DFT results

cubic (zinc blende) ZnO with 4.17 cation% substitutional Na and compensating O vacancies (2.08% of O sites), stress-free, Zn<sub>46</sub>Na<sub>2</sub>O<sub>47</sub> SQS supercell, one configuration by HSE06 on r2SCAN+rVV10 geometries (remark: not checked against measurements) => energy above the wurtzite phase 24.9 meV per formula unit
short-circuited capacitor of wurtzite Al<sub>0.67</sub>Sc<sub>0.33</sub>N (0001) between a Mo(110) bottom electrode and a W(110) top electrode, 8 cation planes thick, ordered alloy with zigzag chains of the rarer cation, bcc Mo and bcc W strained to fit the film, abrupt single-domain model by RPBE on r2SCAN+rVV10 geometries (remark: not checked against measurements) => interface-averaged electron Schottky barrier in the up-polarized state minus that in the down-polarized state 0.11 eV, ΔE (P<sub>up</sub> state minus P<sub>down</sub> state) -0.21 J m-2
aluminum arsenide (AlAs) in F-43m, cubic, (111)[11-2] shear with a fixed superimposed hydrostatic pressure of 8 GPa, other stresses relaxed to their hydrostatic values, stress and strain in excess of the hydrostatic preload by r²SCAN (remark: on a k-mesh that may miss the band edges) => theoretical E<sub>g</sub> at 17.5% strain in shear 0.58 eV, theoretical E<sub>g</sub> at 21% strain in shear 0.36 eV, theoretical E<sub>g</sub> at 24.5% strain in shear 0.13 eV, theoretical E<sub>g</sub> at 28% strain in shear 0.00 eV, theoretical E<sub>g</sub> at 31.5% strain in shear 0.00 eV, theoretical E<sub>g</sub> at 35% strain in shear 0.00 eV
a-In–Ga–Zn–O with cation ratio In:Ga:Zn = 3:1:1, Zn atom (bonded to 5 O; 4.00 Å from the defect) at an O vacancy holding one H (charge +1; as H on metal; the missing O was bonded to 1 In and 2 Ga; nearest metals Ga at 1.9 Å, Ga at 2.2 Å, In at 2.8 Å, In at 3.4 Å and In at 3.5 Å) by r²SCAN (remark: such values missed their lab check; a learned potential made the glass) => ⁶⁷Zn quadrupole coupling C_Q (eQV_zz/h) -18.0 MHz, η (EFG) 0.26
AlH2(MeCp) adsorbed on Al-terminated D023-ZrAl3(110) by optB88-vdW//rev-vdW-DF2 (remark: the same calculation in rev-vdW-DF2 missed its lab check on binding energies) => ΔG<sub>ads</sub> (harmonic approximation, 200 °C, 10 Pa) -1.11 eV, ΔG<sub>ads</sub> (harmonic approximation, 300 °C, 10 Pa) -0.81 eV, ΔG<sub>ads</sub> (harmonic approximation, 400 °C, 10 Pa) -0.52 eV
Ag at the Σ13 (510)[001] symmetric tilt grain boundary in bcc Mo, substituting for Mo, 3.95 solute atoms per nm² by r²SCAN => minimum Ag-Mo internuclear distance 2.94 angstrom, minimum Ag-Ag distance 3.15 angstrom, silver solute charge by Bader partitioning -0.37 e, expansion normal to the boundary relative to the clean boundary 0.17 angstrom
monoclinic hafnia in P2<sub>1</sub>/c, monoclinic, C<sub>O</sub>–Zr<sub>Hf</sub> pair, charge +3, spin 1/2, on the O site with 3 Hf at a mean 2.08 Å, about C1 symmetry, nucleus: O with 4 Hf at 2.12 to 2.28 Å, 2.52 Å from the atom with the most spin by HSE => N<sub>p</sub>↑ − N<sub>p</sub>↓ in the atom's PAW sphere 0.014 electrons
amorphous In-Zn mixed oxide with a molar In-to-Zn ratio of 5:1, O atom (bonded to 3 In; 3.91 Å from the defect) at interstitial H (charge -1; as H on metal; nearest metals In at 1.8 Å, In at 2.2 Å, In at 2.8 Å, In at 3.0 Å and In at 3.3 Å) by r²SCAN (remark: such values missed their lab check; a learned potential made the glass; the structure isn't a minimum in HSE06; usually not the lowest form at this charge) => ¹⁷O quadrupolar coupling constant C_Q 4.87 MHz, η (EFG) 0.42
amorphous In-Ga mixed oxide with a molar In-to-Ga ratio of 1:2, O atom (neighbours Ga at 1.91 Å (which has 4 O), Ga at 1.92 Å (5 O), In at 2.18 Å (6 O); 3.41 Å from the defect) at an O vacancy (charge +2; the missing O was bonded to 4 In; nearest metals In at 2.0 Å, In at 2.2 Å, In at 2.5 Å, Ga at 3.2 Å and In at 3.5 Å), broadening width 1 eV, energies corrected to reproduce the experimental peak in ZnO by r2SCAN with a full core hole (remark: such values missed their lab check; a learned potential made the glass; includes a lasting rearrangement of the glass) => O K-edge absorption onset at a cross section of 0.25 Mb 532.50 eV, spectral centroid E<sub>c</sub> of the oxygen K-edge absorption in the range 528 to 548 eV 538.16 eV, photon energy of the 1st of 2 absorption maxima at the oxygen K edge 534.0 eV, position of the 2nd of 2 oxygen K-edge absorption peaks 543.8 eV
H<sub>3</sub>PO<sub>4</sub>-promoted aqueous hydrolysis of the Si-Si bond of SiF<sub>3</sub>-SiH<sub>3</sub> (Si cluster model), 3 additional explicit H₂O, etchant at 1 mol L⁻¹, associative reaction path by ωB97M-V/C-PCM//B3LYP-D4 (remark: this method missed its lab check) => Gibbs free energy of the reactant complex relative to the separated reactants at 25 °C 20.2 kJ mol⁻¹, G(TS1) − ΣG(isolated reactants) at 25 °C (Si–O bond formation and 2 H transfers) 57.1 kJ mol⁻¹, Gibbs energy of the addition intermediate at 25 °C measured from the isolated reactants 27.6 kJ mol⁻¹, ΔG‡ of TS2 for Si–Si scission with 2 H transfers at 25 °C, measured from the separated reactants 130.7 kJ mol⁻¹, G(product complex) − G(separated reactants) at 25 °C -86.3 kJ mol⁻¹
H<sub>2</sub>O<sub>2</sub>(ads) → OOH(ads) + H(ads) on Rh(111) at a PF<sub>3</sub> precoverage of 3.0 nm⁻², slab cell with a surface area of 1.01 nm² by RPBE//rev-vdW-DF2 (remark: only an estimate, as no saddle converged; further bonds break past the saddle) => E<sub>a</sub> from the adsorbed reactant 0.72 eV
tetragonal (P42/nmc) Hf<sub>0.5</sub>Zr<sub>0.5</sub>O<sub>2</sub> co-doped with La on 6.25% and Ce on 3.12% of the cation sites, with compensating vacancies on 1.56% of the O sites, stress-free, Zr<sub>15</sub>Hf<sub>14</sub>La<sub>2</sub>CeO<sub>63</sub> SQS supercell, one configuration by HSE06 on r2SCAN+rVV10 geometries (remark: the same calculation in r2SCAN+rVV10 missed its lab check) => energy relative to the polar orthorhombic Pca2_1 phase 17.1 meV per formula unit
amorphous In-Ga-Zn oxide (In:Ga:Zn = 1:1:4), O atom (bonded to 1 In and 3 Zn; 3.95 Å from the defect) at interstitial H (charge -1; as a hydroxyl; nearest metals Zn at 2.4 Å, Ga at 2.6 Å, Zn at 2.6 Å, Ga at 2.7 Å and Zn at 2.8 Å) by HSE06 on r2SCAN geometries (remark: such values missed their lab check; a learned potential made the glass; the structure isn't a minimum in HSE06; it may ionize in a larger cell; metals trap two of the electrons, and in HSE06 such forms are almost never as stable as charge +1; includes a lasting rearrangement of the glass) => ¹⁷O quadrupolar coupling constant C_Q -2.21 MHz
pristine bixbyite In<sub>2</sub>O<sub>3</sub>(111), etch step *OH + *OH → *O + H2O(g) (H2O forming from OH and a neighbouring OH; once the site has reacted with 2 HBr), A<sub>cell</sub> = 1.78 nm² by rev-vdW-DF2//r2SCAN+rVV10 (remark: not checked against measurements; a better way to the gas may need less; the product is barely a minimum) => desorption energy of the gas-phase product 1.12 eV
NH<sub>3</sub>(ads) → NH<sub>2</sub>(ads) + H(ads) on Ir(111) at a CH<sub>2</sub>CHCH<sub>2</sub> precoverage of 1.9 nm⁻², slab cell with a surface area of 1.03 nm² by r2SCAN+rVV10//rev-vdW-DF2 (remark: not checked against measurements) => reaction energy E<sub>rxn</sub>, non-interacting separate adsorbates 0.18 eV
one P atom + pristine 1L-WSe<sub>2</sub> (1H phase, no substrate), atom at the site where it lands by r2SCAN+rVV10 => d<sub>⊥</sub> from the sheet midplane 3.78 angstrom, Bader charge q on the P atom 0.02 e, magnetic moment in the PAW sphere of P 0.37 μB, closest P···Se contact distance between guest and sheet 2.18 angstrom, maximum displacement d<sub>max</sub> of any atom in the sheet 0.06 angstrom, total spin magnetic moment 1 μB